Calculated properties

Q: What does r²SCAN ΔSCF give for the O–Hf complex (O_i–Hf_Al) in alpha-alumina (space group R-3c) (charge +1, atom: O with 1 O at 1.43 Å, 1 Al at 1.73 Å and 1 Hf at 2.25 Å, part of the defect) (remark: such values missed their lab check)?
A: The O 1s BE shift vs. pristine crystal is 1.99 eV, the initial-state term of ΔE_B(O 1s) (defective minus perfect crystal) is 2.17 eV and the final-state term of the O 1s CLS (referenced to the defect-free bulk) is -0.18 eV.

Q: What does r²SCAN+rVV10//rev-vdW-DF2 give for the step in which adsorbed NiHCl and adsorbed H react to give adsorbed NiCl and adsorbed H2 on Ni(111) (remark: the same calculation in rev-vdW-DF2 missed its lab check)?
A: The E_a relative to separately adsorbed reactants is 1.17 eV.

Q: What does r²SCAN give for an O atom (neighbours In at 2.12 Å (which has 6 O), In at 2.15 Å (4 O), In at 2.22 Å (6 O), In at 2.33 Å (5 O); 2.38 Å from the defect) at an O vacancy (charge 0; the missing O was bonded to 4 In; nearest metals In at 1.6 Å, In at 1.9 Å, In at 2.0 Å, In at 2.7 Å and In at 3.6 Å) in amorphous indium gallium zinc oxide with an atomic ratio of In:Ga:Zn = 4:1:1 (remark: not checked against measurements; a learned potential made the glass; with the core hole its sign may differ)?
A: The initial-state contribution to the O 1s binding energy shift from the average over O atoms in the defect-free film is 0.15 eV and the O 1s binding energy shift in the initial-state approximation, relative to the same atom without the defect is 0.43 eV.

Task: estimate the vdW-DF2 result for SiH2(NHtBu)2 adsorbed on bare Ti(0001) (coverage 0.64 per nm², intact) (remark: at best metastable, as a reacted form is lower in r2SCAN+rVV10).
Answer: shortest Si_ads–Ti_surf bond distance 2.58 angstrom

Task: estimate the r²SCAN molecular dynamics result for the recoil ejection of AlH from the surface of H-modified Al(111) (1.2 H nm⁻² added to the bare surface) (kick along the outward normal to the group AlH as a whole, which has 9 Al-Al and 2 H-Al bonds to the surface and whose Al lies 0.86 Å below the highest atom, 0.83 nm² cell at 0 K) (remark: this method missed its lab check on differences between elements' cohesive energies).
Answer: threshold recoil energy (at which the Al leaves as Al) 4.51 eV

Task: estimate the HSE06-D3(BJ)//r²SCAN+rVV10 result for the reaction O-H* + InEt3 → O-InEt2* + C2H6 (first ligand exchange) on α-cristobalite SiO2(101) with a single-silanol surface concentration of 4.9 × 10¹⁴ cm⁻² (1.63 nm² cell).
Answer: E_LUMO of the reacted slab vs. vacuum (any gas-phase product removed) -1.20 eV

Q: What does optB88-vdW//rev-vdW-DF2 give for the β-hydrogen elimination Ru(C2H5)Cp(CO)2* → Ru(C2H4)Cp(CO)2* + H* over Ru(0001) precovered with 7.5 NH per nm² (1.59 nm² cell) (remark: the same calculation in rev-vdW-DF2 missed its lab check on clean surfaces' barriers; the layer has a lower arrangement that the search missed)?
A: The E_a from the adsorbed reactant is 1.22 eV.

Q: What does DD-RSH-CAM give for Ge replacing Si (GeSi) in β-silicon nitride (remark: a charge may not be stable; the carriers may be the host's own)?
A: The (2−/4−) level relative to the valence band maximum is 6.64 eV and the (2−/4−) level's depth below the conduction band minimum is 0.23 eV.

Task: estimate the ωB97M-V/SMD//B3LYP-D4 result for the aqueous cleavage of the Ga-P bond of Ga(OH)2(H2O)-PH2 (a cluster model of GaP) by H3PO4 (no further explicit waters, etchant at 1 mol/L, a path on which the metal first binds the new group) (remark: this method missed its lab check; the metal has fewer neighbors than in many solids, so may react far more easily than its film; the metal may hold too few waters; ωB97M-V's barriers on metals are below measured ones).
Answer: ΔE‡_elec(gas) contribution to ΔG‡ (25 °C) -5.1 kJ/mol, implicit solvation contribution to the free energy barrier at 25 °C 84.9 kJ/mol, zero-point vibrational energy (ZPVE) contribution to the Gibbs energy of activation at 25 °C -16.9 kJ/mol, thermal correction to ΔH‡ at 25 °C (ZPE not included) -1.4 kJ/mol and entropic component of the activation free energy (−TΔS, 25 °C) 2.5 kJ/mol

Q: What does r²SCAN give for a near-interface oxygen vacancy in the HfO2/In-terminated InP(001) stack (1.2 Å into the amorphous HfO2 from interface 1, the upper cation-terminated (001) face of InP against HfO2, at a site bonded to 2 Hf + 1 In) (remark: one site in one model; a metastable level in HSE06; the same calculation in HSE06 missed its lab check)?
A: The Fermi level position above the InP VBM where the stable charge state changes between +1 and 0 is 0.68 eV.

Q: What does r²SCAN give for a near-interface Si dangling bond with two O and one Si back-bonds at SiO2 on Si(111) (1.4 Å into the amorphous SiO2 from interface 1, total charge 0, reaction: Si• + NH3 → Si-NH2 + H) (remark: one path at one site in one model; the bonds that change differ from those named; the released atom ends up bonded, not free; only one step of a longer route, starting from an intermediate; not checked against measurements)?
A: The reverse barrier is 0.27 eV.

Task: estimate the r²SCAN molecular dynamics result for the recoil ejection of Cl from the surface of Mo(110), with half a layer of O in threefold hollows (2×1), then modified (added Cl: 3.6 per nm²) (kick along the outward normal to the Cl atom, which has 3 Cl-Mo bonds to the surface and is outermost, 1.12 nm² cell at 0 K, one trajectory after a recoil of 4.289 eV).
Answer: site-projected magnetic moment of the Cl (atomic spheres) at 10.69 fs 0.00 Bohr magnetons, site-projected magnetic moment of the Cl (atomic spheres) at 23.83 fs 0.00 Bohr magnetons, site-projected magnetic moment of the Cl (atomic spheres) at 40.06 fs 0.00 Bohr magnetons, site-projected magnetic moment of the Cl (atomic spheres) at 58.06 fs 0.00 Bohr magnetons and site-projected magnetic moment of the Cl (atomic spheres) at 82.06 fs 0.35 Bohr magnetons

Task: estimate the r²SCAN ΔSCF on r²SCAN+rVV10 geometries result for an O atom (bonded to C and Hf; accepting an H bond from N; one of 4 alike) of intact adsorbed Hf(OMe)4 on amorphous Si2N2O surface bearing 1.7 NH2, 3.4 OH and 3.4 NH nm⁻² (coverage 0.85 per nm²) (remark: its lab check passed, but had no case like this; one small patch, and a learned potential made the glass; the surface is metastable, as it has a lower form).
Answer: O 1s core ionization energy (relative to the vacuum level of the surface with no adsorbate, calibrated using one experimental peak) 536.25 eV, oxygen 1s core-electron binding energy shift (ΔCEBE) from the same level in the substrate -0.11 eV, initial-state contribution to the O 1s core-level shift relative to the substrate peak -0.20 eV and O 1s final-state shift vs. the substrate line 0.09 eV

Task: estimate the r²SCAN on r²SCAN+rVV10 geometries result for one Ar atom in amorphous CaMgSi2O6 network (at one cell's bottleneck, in a ring of 2 Mg, 4 Si and 6 O atoms, centred 1.27 Å from the nearest atom of the undisturbed glass, closest contact Ar to O 2.69 Å) (remark: not checked against measurements; a learned potential made the glass; bonds of the glass change; the top is approximate, as no saddle converged).
Answer: activation energy for permeation, from the gas phase to the top of the easiest path through the glass 2.46 eV and diffusion activation energy E_D (maximum along the most favourable pathway through the glass, measured from the most stable site) 1.91 eV

Task: estimate the r²SCAN with a full core hole result for an O atom (of a hydroxyl; neighbours Ga at 1.93 Å (which has 4 O), Ga at 1.98 Å (5 O); H at 1.003 Å; 1.0 Å from the defect) at interstitial H (charge +1; as a hydroxyl; nearest metals Ga at 2.3 Å, Ga at 2.4 Å, Ga at 2.7 Å, Ga at 3.0 Å and Ga at 3.0 Å) in amorphous indium gallium zinc oxide with an atomic ratio of In:Ga:Zn = 1:4:1 (1 eV broadening, energy scale calibrated to ZnO's measured peak) (remark: not checked against measurements; a learned potential made the glass).
Answer: O K-edge absorption intensity at the top of peak 1 of 2 (as a cross section) 1.13 Mb and X-ray absorption cross-section σ at the 2nd of 2 O K-edge peaks 1.26 Mb

Q: What does ωB97M-V/SMD//B3LYP-D4 give for Si(OSiH3)(SiH3)2-H + HF2⁻ + NH4⁺ (aq), Si-H bond cleavage (Si native oxide cluster model) (3 further explicit waters, etchant at 1 mol/L, its parts already together, associative path) (remark: this method missed its lab check)?
A: The maximum Gibbs energy rise from the reactants or any minimum to a later transition state at 25 °C is 63.7 kJ/mol and the log10 of the Eyring rate constant per bond (s⁻¹) at 25 °C and 1 M preassociated etchant is 1.6.

Task: estimate the r²SCAN on HSE06 geometries result for the La–F complex (LaZr–FO) in ordered Hf0.5Zr0.5O2 (space group Pc) (polar orthorhombic phase, Hf and Zr in alternate (001) planes, charge +1, spin 1/2, on the O site with 2 Hf and 1 Zr at a mean 2.11 Å, about C1 symmetry, nucleus: F with 2 Hf at 2.11 to 2.19 Å and 1 La at 2.47 Å, part of the defect, 3.42 Å from the atom with the most spin) (remark: a lower, rearranged state exists; in a test radical the isotropic part was over 25% off the all-electron value).
Answer: isotropic ¹⁹F hyperfine coupling constant -0.01 MHz and axial component b of the fluorine-19 hyperfine interaction (A∥ = a_iso + 2b) 1.18 MHz

Q: What does optB88-vdW//rev-vdW-DF2 give for the reaction Pt(CH3)3(Cp)* + H* → Pt(CH3)2(Cp)* + CH4* on Si-terminated PtSi(011) (axes b < a < c) precovered with 2.5 H per nm² (1.58 nm² cell) (remark: the same calculation in rev-vdW-DF2 missed its lab check on clean surfaces' barriers)?
A: The E_a relative to separately adsorbed reactants is 0.98 eV and the ΔΔE_TS (covered − clean, each vs. gas phase) is 0.03 eV.

Task: estimate the LC-ωPBE-D3(BJ)/SMD//B3LYP-D4 with no outer waters result for the aqueous conversion of [Mg(C2H5O7P2)(H2O)4]⁻ (octahedral, singlet, ligand bound by 2 phosphoryl O, protonated at alcohol O and phosphoryl O) to [Mg(C2H5O7P2)(H2O)4]⁻ (octahedral, singlet, ligand bound by 1 alcohol OH and 1 phosphoryl O, protonated at coordinated alcohol O and phosphoryl O) (ligand, in any protonation state: 1-hydroxyethane-1,1-diphosphonate) (remark: not checked against measurements).
Answer: standard Gibbs energy difference (products − reactants) at 25 °C 7.7 kJ/mol

Task: estimate the r²SCAN+rVV10 result for a metal–ferroelectric–metal stack (P4mm KNbO3 (001) film, VN (001) electrodes, short-circuited) (16 cation planes thick, ending in NbO2 below and KO above, rock-salt VN strained to fit the film, started as one domain, polarized toward the top interface, polarity named as it started, planes counted from the interface that the polarization points away from) (remark: not checked against measurements; the film split into two opposed domains, so its polarization and field are only means).
Answer: polar cation–anion off-centring along the film normal in cation layer 7 0.06 angstrom, polar cation–anion off-centring along the film normal in cation layer 8 0.01 angstrom, polar cation–anion off-centring along the film normal in cation layer 9 -0.04 angstrom, polar cation–anion off-centring along the film normal in cation layer 10 -0.05 angstrom, polar cation–anion off-centring along the film normal in cation layer 11 -0.12 angstrom and polar cation–anion off-centring along the film normal in cation layer 12 -0.10 angstrom

Q: What does DLPNO-CCSD(T)/CBS//B3LYP-D4 plus ωB97M-V/SMD solvation with no outer waters and a literature proton hydration energy give for the aqueous equilibrium [GeF(H2O)2]⁺ + H2O ⇌ [GeF(OH)(H2O)2] + H⁺ (remark: the same calculation in ωB97M-V/SMD missed its lab check; the method's mean absolute error on like measurements is 4.4 log units)?
A: The −log₁₀ K_a (T = 25 °C) is -0.9.

Q: What does rev-vdW-DF2 give for CCHCHCC on the Al/Ru-terminated (110) surface of RuAl (remark: this method missed its lab check)?
A: The ΔE_form (ref. CH4(g) and H2(g)) is 5.60 eV.

Q: What does HSE06 on r²SCAN+rVV10 geometries give for tetragonal (P42/nmc) HfO2 with Sc on 12.5% of the cation sites and W on 6.25% of the cation sites (stress-free, one quasi-random Hf26Sc4W2O64 cell) (remark: not checked against measurements; the tetragonal cell is distorted, and is tetragonal only on average)?
A: The calculated E_g (counting any defect levels) is 4.44 eV.

Task: estimate the RPBE on r²SCAN+rVV10 geometries result for (001)-oriented polar orthorhombic HfO2 (space group Pca2_1) between short-circuited (110)-oriented molybdenum electrodes (8 cation planes thick, bcc Mo strained to fit the film, abrupt single-domain model, polarization counted from cubic fluorite, with 1 O removed for each outermost cation at its top interface, polarized toward the top interface) (remark: not checked against measurements).
Answer: normal component of the electric field within the film (negative if directed against the polarisation) -5.6 MV/cm

Task: estimate the RPBE//rev-vdW-DF2 result for the CH3CC* → CH2CC* + H* step on Al-terminated D0₂₃-ZrAl3(110).
Answer: E_a from the adsorbed reactant 1.13 eV

Q: What does RPBE-D3//r²SCAN+rVV10 give for GeH4 over fluorinated c-In2O3(111) (bixbyite, 3.4 F_br per nm²) (coverage 0.56 per nm², intact) (remark: not checked against measurements; at best metastable, as a reacted form is lower in r2SCAN+rVV10)?
A: The E_ad (negative values indicate attraction to the surface) is -0.32 eV.

Task: estimate the r²SCAN+rVV10//rev-vdW-DF2 result for Br transfer to the surface (WBr5* → WBr4* + Br*) on the Si-terminated (112) slab of tetragonal WSi2 with a preadsorbed H layer of 7.2 atoms nm⁻² (1.24 nm² cell) (remark: the same calculation in rev-vdW-DF2 missed its lab check on clean surfaces' barriers; the layer rearranges into a higher form than its reference, and a lower one may exist; any barrier to entering the layer is left out; the top lies below the separated reactants or products).
Answer: transition-state energy relative to the gas-phase reactant -2.17 eV

Q: What does PBEsol ΔSCF on HSE06 geometries give for an added C atom (bonded to 1 C at 1.47 Å and 3 Si at 1.78 to 1.84 Å; 6.6 Å into the 4H-SiC from the interface at the Si face (0001) of 4H-SiC) at interstitial C (charge -2; 6.6 Å into the 4H-SiC from the interface at the Si face (0001) of 4H-SiC) in a stack of SiO2 on polar 4H-SiC surfaces (remark: atoms' shifts narrowly missed their lab check; one small model of the interface)?
A: The C 1s CLS vs. the mean BE inside defect-free 4H-SiC is -1.55 eV, the initial-state (IS) core-level shift ΔE_IS of C 1s, with the mean binding energy inside defect-free 4H-SiC taken as zero is -1.55 eV and the final-state contribution to the C 1s core-level shift relative to the mean line inside defect-free 4H-SiC is 0.00 eV.

Task: estimate the r²SCAN result for an O atom (bonded to 1 Ga and 2 Zn; 2.86 Å from the defect) at two interstitial H from a split H2 (charge 0; as one H on metal and a hydroxyl; the metals nearest to either H are Zn at 1.7 Å, Zn at 1.8 Å, Ga at 2.3 Å, Zn at 2.5 Å and In at 2.7 Å) in amorphous indium gallium zinc oxide with an atomic ratio of In:Ga:Zn = 1:3:6 (remark: such values missed their lab check; a learned potential made the glass).
Answer: electric quadrupole coupling constant C_Q of the O-17 nucleus 5.05 MHz and asymmetry η_Q of the quadrupole coupling tensor 0.67

Task: estimate the binary-encounter-Bethe (BEB) theory on G0W0 levels//ωB97X-D3(BJ) result for gaseous Ga(acac)3 (name: tris(acetylacetonato)gallium) (remark: this method missed its lab check).
Answer: peak electron-impact total ionization cross section (TICS) 51.4 Å²

Task: estimate the r²SCAN+rVV10 result for the band of the symmetric Ir-O stretch of OH bonded to two Ir (one mode per cell) at the reacting site before the step OH* → O* + H* (earlier: OH is adsorbed alone) on clean (111) surface of iridium (1.0 nm² cell) (remark: not checked against measurements).
Answer: per-cell infrared absorption intensity for light polarized normal to the surface 5.5 km/mol

Q: What does r²SCAN+rVV10 give for SiH3(NiPr2)/Cu(100), clean surface (coverage 0.99 per nm², intact) (remark: at best metastable, as a reacted form is lower in r2SCAN+rVV10)?
A: The shortest Si_ads–Cu_surf bond distance is 2.38 angstrom, the shortest N_ads–Cu_surf bond distance is 2.36 angstrom, the shortest H_ads–Cu_surf bond distance is 1.59 angstrom, the largest change in silicon-hydrogen bond length on adsorption is 0.231 angstrom, the largest change in silicon-nitrogen bond length on adsorption is 0.085 angstrom and the largest change in carbon-nitrogen bond length on adsorption is 0.035 angstrom.